DFT results

AlCl3 adsorbed on Al/Ru-terminated RuAl(110) / rev-vdW-DF2 (remark: this method missed its lab check on binding energies) / harmonic free energy of adsorption at 10 Pa (200 °C) -1.05 eV / harmonic free energy of adsorption at 10 Pa (300 °C) -0.80 eV / harmonic free energy of adsorption at 10 Pa (400 °C) -0.56 eV